First-principles data

- GaInAsSb (R3m), +3% uniaxial strain along [0001]: revTPSS strain energy 6.864 meV/atom, σ_uniaxial (tensile > 0) 2.683 GPa
- NbMoN2 (P-3m1), at 5 GPa: DFT (PBEsol) volume 10.0 Å3/atom
- C49 HfGe2, ε_biax = +0.5% in the (001) plane: r2SCAN meta-GGA D(E) averaged from about 0.2 eV below to about 0.2 eV above E_F 0.267 states/eV per atom, strain energy 0.624 meV/atom, mean biaxial stress (tension positive) 1.172 GPa
- In2SeS (R3m), at 6 GPa: PET-OMAD-S+D3(BJ) (machine-learned potential) softest optical mode frequency at q = 0 (negative if unstable) 38.74 cm-1
- CoNi7SiGe7 (Cm), +1.5% biaxial strain in the (100) plane: PET-OMat-S (machine-learned potential) volume 13.5 Å3/atom
- rutile-type TaO2: r2SCAN meta-GGA mean NN distance 1.999 Å, unit-cell parameter a 4.968 Å, unit-cell edge length c 2.846 Å [experiment: a = 4.709, c = 3.065 Å (tetragonal)]
- orthorhombic WPt (Pmma): DFT (PBE) volume 15.5 Å3/atom
- Mg4ZnO5 (R-3m), -3% biaxial strain in the (10-10) plane: rigid-ion Morse (force field) volume 9.1 Å3/atom
- HfTaB2 (P4/mmm), on the lattice of HfTaC2: TPSS D(E) averaged from about 0.2 eV below to about 0.2 eV above E_F 0.286 states/eV per atom, average Fermi velocity 8.232 10⁵ m/s
- TaSe2, ultrathin sheet: MS2 D(E) averaged from about 0.2 eV below to about 0.2 eV above E_F 0.777 states/eV per atom
- tetragonal NbAu (P4/nmm): MACE-MPA-0 (machine-learned potential) bulk modulus K 140 GPa
- rhombohedral Ti2CN (R-3m), ε_biax = -1% in the (0001) plane: DFT (PBE) unit-cell parameter a 3.005 Å, unit-cell edge length c 29.92 Å, density 5.184 g/cc, mean NN distance 2.122 Å, shortest N nearest-neighbour distance 2.119 Å, longest N bond length in the first coordination shell 2.158 Å